DFT results

With r²SCAN+rVV10, we obtain for an isolated sodium atom adsorbed on pristine monoclinic ZrO2(-111) a shortest distance to an O atom at the most stable adsorption site of 2.26 angstrom, a had at the global-minimum site (zero at the clean surface's outermost atom) of 1.47 angstrom, a Bader partial charge at the energetically preferred site of 0.81 e and an adatom local spin magnetic moment, magnitude, by Hirshfeld analysis at the energetically most favourable site of 0.21 μ_B.